Simulation summary

According to r²SCAN+rVV10, AgPd2Br5 (silver palladium bromide) [Fdd2, #43] (spin-paired calculation) has a density of 5.88 g/cm3 and an atomization energy per atom of 2.78 eV atom⁻¹.

At the DFT (PBE) level, the Tb-Pd-Zn compound TbPdZn [P-62m, #189] shows a ΔE_f of -0.7 eV atom⁻¹.

At the DFT (r2SCAN) level, Co2InSe4 (cobalt indium selenide) [Pmn21, #31] shows an atomic volume of 24 Å^3/atom.

According to a test of r²SCAN+U's magnetic order (no splitting calculated), BeFeF5 (beryllium iron fluoride) [C2/c, #15] has an average altermagnetic splitting ⟨ΔE⟩ from HSE06 of 0.000 eV.

At the r²SCAN+U level, Cu3CoO6 [R3] shows a maximum local magnetic moment of 0.93 Bohr magnetons and a magnetic polarization J of 0.25 T.

According to DFT (r2SCAN), Tl2ThF6 (thallium thorium fluoride) [P-62m, #189] has an atomic volume of 17 Å^3/atom.

At the r²SCAN+rVV10 level, the Rb-Au-In compound RbAu4In4 [I4/m, #87] shows a ΔE_f of -0.3 eV atom⁻¹.

According to r²SCAN+rVV10, the Ba-Cd-Al compound Ba2Cd3Al [Pma2, #28] has a ΔE_f of -0.3 eV atom⁻¹.